DFT results

| Formula | Symmetry | System | measured | Method | Remark | Result |
|---|---|---|---|---|---|---|
| GePd2Si | Pmma, No. 51 | - | - | PBEsol | - | crystallographic density Dx 8.873 g/cm³; average nearest-neighbor distance 2.529 angstrom; unit-cell edge length a 4.810 angstrom; length of lattice vector b 4.810 angstrom; unit cell dimension c 5.073 angstrom; average of the 6 shortest interatomic distances from the Pd site 2.554 angstrom |
| AsF3O4Pb3 | P1, No. 1 | - | - | PBEsol | - | crystallographic density Dx 6.591 g/cm³; average nearest-neighbor distance 2.019 angstrom; unit-cell edge length a 4.595 angstrom; length of lattice vector b 7.078 angstrom; unit cell dimension c 7.440 angstrom; average of the 3 shortest interatomic distances from the Pb site 2.370 angstrom |
| C22H2F10O2Se3 | P-1, No. 2 | - | - | rVV10 | - | crystallographic density Dx 2.355 g/cm³; average nearest-neighbor distance 1.364 angstrom; unit-cell edge length a 6.393 angstrom; length of lattice vector b 8.980 angstrom; unit cell dimension c 18.55 angstrom; average of the 2 shortest interatomic distances from the Se site 1.906 angstrom |
| Se2Si | P-3m1, No. 164 | - | Se2Si (phase not stated): density = 3.665 g/cm³ | r2SCAN+D3(BJ) | - | crystallographic density Dx 4.795 g/cm³; average nearest-neighbor distance 2.460 angstrom; unit-cell edge length a 3.478 angstrom; unit cell dimension c 6.150 angstrom; minimum pair distance r_min around Si sites 2.460 angstrom |
| CoGe2Ni3 | P4mm, No. 99 | - | - | r2SCAN | - | crystallographic density Dx 8.818 g/cm³; average nearest-neighbor distance 2.311 angstrom; unit-cell edge length a 3.451 angstrom; unit cell dimension c 6.014 angstrom; average of the 13 shortest interatomic distances from the Co site 2.714 angstrom |
| N2TiZn | I41/amd, No. 141 | - | - | r2SCAN | - | crystallographic density Dx 5.935 g/cm³; average nearest-neighbor distance 2.077 angstrom; unit-cell edge length a 4.205 angstrom; unit cell dimension c 8.941 angstrom; average of the 6 shortest interatomic distances from the Zn site 2.208 angstrom |
| As2B5P3 | C2, No. 5 | - | - | r2SCAN | - | crystallographic density Dx 3.970 g/cm³; average nearest-neighbor distance 1.981 angstrom; unit-cell edge length a 10.35 angstrom; length of lattice vector b 4.632 angstrom; unit cell dimension c 7.319 angstrom; conventional unit-cell parameter β 135.0 deg |
| AgCoNi | P3m1, No. 156 | - | - | PBEsol | - | crystallographic density Dx 9.875 g/cm³; average nearest-neighbor distance 2.466 angstrom; unit-cell edge length a 2.623 angstrom; unit cell dimension c 6.362 angstrom; average of the 12 shortest interatomic distances from the Ag site 2.671 angstrom |
| NiTe2 | Cmcm, No. 63 | - | NiTe2 (melonite, P-3m1): density = 7.72 g/cm³ | r2SCAN+rVV10 | - | crystallographic density Dx 7.569 g/cm³; average nearest-neighbor distance 2.533 angstrom; unit-cell edge length a 3.820 angstrom; length of lattice vector b 13.09 angstrom; unit cell dimension c 5.510 angstrom; minimum pair distance r_min around Ni sites 2.524 angstrom |
| Ag3Ni6Ru | P3m1, No. 156 | - | - | r2SCAN | - | crystallographic density Dx 9.923 g/cm³; average nearest-neighbor distance 2.503 angstrom; unit-cell edge length a 2.661 angstrom; unit cell dimension c 21.20 angstrom; average of the 12 shortest interatomic distances from the Ni site 2.601 angstrom |
| Ag8Fe | I4/mmm, No. 139 | - | - | PBEsol | not the ground state | crystallographic density Dx 10.45 g/cm³; average nearest-neighbor distance 2.806 angstrom; unit-cell edge length a 8.554 angstrom; unit cell dimension c 3.990 angstrom; average of the 12 shortest interatomic distances from the Fe site 2.812 angstrom |
| TiNi4Ge5 | P4/mmm | - | - | PBEsol | - | crystallographic density Dx 8.182 g/cm³; average nearest-neighbor distance 2.533 angstrom; unit-cell edge length a 2.894 angstrom; unit cell dimension c 15.64 angstrom; Ge-site bond distance averaged over the first neighbor shell 2.535 angstrom |
| Ge4Hf4Ta2TiZr | Pmm2, No. 25 | - | - | r2SCAN | - | crystallographic density Dx 11.32 g/cm³; average nearest-neighbor distance 2.687 angstrom; unit-cell edge length a 3.864 angstrom; length of lattice vector b 7.665 angstrom; unit cell dimension c 7.458 angstrom; average of the 8 shortest interatomic distances from the Hf site 2.776 angstrom |
| ZrVPd2Si4 | Pmmm | - | - | PBEsol | - | crystallographic density Dx 6.822 g/cm³; average nearest-neighbor distance 2.596 angstrom; unit-cell edge length a 4.141 angstrom; length of lattice vector b 4.163 angstrom; unit cell dimension c 6.598 angstrom; average of the 7 shortest interatomic distances from the V site 2.545 angstrom |
| HfIr2Sc | Fm-3m, No. 225 | - | - | r2SCAN | - | crystallographic density Dx 14.79 g/cm³; average nearest-neighbor distance 2.809 angstrom; unit-cell edge length a 6.487 angstrom; average of the 8 shortest interatomic distances from the Hf site 2.809 angstrom |
| CoCu4Ni2Pt | I4mm, No. 107 | - | - | PBEsol | - | crystallographic density Dx 11.28 g/cm³; average nearest-neighbor distance 2.499 angstrom; unit-cell edge length a 3.576 angstrom; unit cell dimension c 14.40 angstrom; Cu-site bond distance averaged over the first neighbor shell 2.643 angstrom |
| B4CrV | Pmma, No. 51 | - | - | r2SCAN | - | crystallographic density Dx 5.184 g/cm³; average nearest-neighbor distance 1.904 angstrom; unit-cell edge length a 2.986 angstrom; length of lattice vector b 3.039 angstrom; unit cell dimension c 10.32 angstrom; average of the 12 shortest interatomic distances from the Cr site 2.295 angstrom |
| Ni7Ta | Fm-3m, No. 225 | -1.5% strain applied along the [110] axis | - | PBEsol | - | crystallographic density Dx 11.06 g/cm³; average nearest-neighbor distance 2.472 angstrom; shortest Ni nearest-neighbour distance 2.472 angstrom; distance from nickel to the furthest atom in its first coordination sphere 2.512 angstrom; mean transverse strain ε_trans 0.460 % |
| PbSnTe4Zn2 | Pmmm, No. 47 | - | - | r2SCAN | - | crystallographic density Dx 6.981 g/cm³; average nearest-neighbor distance 3.044 angstrom; unit-cell edge length a 4.320 angstrom; length of lattice vector b 6.119 angstrom; unit cell dimension c 8.701 angstrom; average of the 6 shortest interatomic distances from the Te site 3.064 angstrom |
| Bi6FeO12 | R-3, No. 148 | - | - | r2SCAN | - | crystallographic density Dx 9.069 g/cm³; average nearest-neighbor distance 2.086 angstrom; unit-cell edge length a 10.11 angstrom; unit cell dimension c 9.320 angstrom; average of the 6 shortest interatomic distances from the Fe site 1.902 angstrom |
| K2HfClBr5 | I4mm | - | - | HSE06 | - | crystallographic density Dx 3.792 g/cm³; average nearest-neighbor distance 2.818 angstrom; unit-cell edge length a 7.595 angstrom; unit cell dimension c 10.50 angstrom; average of the 12 shortest interatomic distances from the K site 3.771 angstrom |
| O12Pd2SeSr2Te | C2, No. 5 | - | - | HSE06 | - | crystallographic density Dx 5.384 g/cm³; average nearest-neighbor distance 1.941 angstrom; unit-cell edge length a 11.97 angstrom; length of lattice vector b 8.812 angstrom; unit cell dimension c 5.077 angstrom; conventional unit-cell parameter β 115.1 deg |
| Ga10La2Pt | I4/mmm, No. 139 | - | - | r2SCAN | - | crystallographic density Dx 7.652 g/cm³; average nearest-neighbor distance 2.645 angstrom; unit-cell edge length a 4.407 angstrom; unit cell dimension c 26.14 angstrom; average of the 8 shortest interatomic distances from the Pt site 2.577 angstrom |
| zinc-blende ClCu | F-43m, No. 216 | - | density = 4.14 g/cm³ (nantokite, measured specific gravity), a = 5.41 Å (zincblende (B3), 298 K) | r2SCAN | - | crystallographic density Dx 4.275 g/cm³; average nearest-neighbor distance 2.320 angstrom; unit-cell edge length a 5.358 angstrom; average of the 4 shortest interatomic distances from the Cl site 2.320 angstrom |
| Lu2N4NbO2Ta | Pm, No. 6 | - | - | HSE06 | - | crystallographic density Dx 9.305 g/cm³; average nearest-neighbor distance 2.012 angstrom; unit-cell edge length a 5.752 angstrom; length of lattice vector b 3.588 angstrom; unit cell dimension c 6.156 angstrom; conventional unit-cell parameter β 90.96 deg |
| Hf2In4O12Pb | P1, No. 1 | - | - | r2SCAN | - | crystallographic density Dx 8.489 g/cm³; average nearest-neighbor distance 2.089 angstrom; unit-cell edge length a 6.248 angstrom; length of lattice vector b 6.258 angstrom; unit cell dimension c 6.368 angstrom; average of the 6 shortest interatomic distances from the Pb site 2.215 angstrom |
| Zr2Ti3Cr | R-3m | - | - | r2SCAN | - | crystallographic density Dx 5.560 g/cm³; average nearest-neighbor distance 2.704 angstrom; unit-cell edge length a 5.722 angstrom; unit cell dimension c 11.95 angstrom; average of the 12 shortest interatomic distances from the Ti site 2.958 angstrom |
| AcBiCd2O6 | R3, No. 146 | ordered R3 structure with 50% unlike-atom pairs | - | HSE06 | - | crystallographic density Dx 8.624 g/cm³; average nearest-neighbor distance 2.166 angstrom; unit-cell edge length a 5.905 angstrom; unit cell dimension c 28.95 angstrom |
| BiClNdO4Sb | I4/mmm, No. 139 | - | - | PBEsol | - | crystallographic density Dx 7.377 g/cm³; average nearest-neighbor distance 2.319 angstrom; unit-cell edge length a 5.446 angstrom; unit cell dimension c 17.44 angstrom; average of the 20 shortest interatomic distances from the Cl site 3.483 angstrom |
| MoCo7 | Pmmm | - | - | r2SCAN | - | crystallographic density Dx 9.174 g/cm³; average nearest-neighbor distance 2.469 angstrom; unit-cell edge length a 2.531 angstrom; length of lattice vector b 5.108 angstrom; unit cell dimension c 7.120 angstrom; average of the 12 shortest interatomic distances from the Mo site 2.594 angstrom |
| Al2C3Cr2 | C2/m, No. 12 | - | - | r2SCAN | - | crystallographic density Dx 4.428 g/cm³; average nearest-neighbor distance 1.970 angstrom; unit-cell edge length a 9.914 angstrom; length of lattice vector b 2.970 angstrom; unit cell dimension c 5.263 angstrom; conventional unit-cell parameter β 110.2 deg |
| Hf4Ag3PdCu4 | Cmmm | - | - | r2SCAN | - | crystallographic density Dx 11.76 g/cm³; average nearest-neighbor distance 2.751 angstrom; unit-cell edge length a 6.647 angstrom; length of lattice vector b 17.17 angstrom; unit cell dimension c 6.921 angstrom |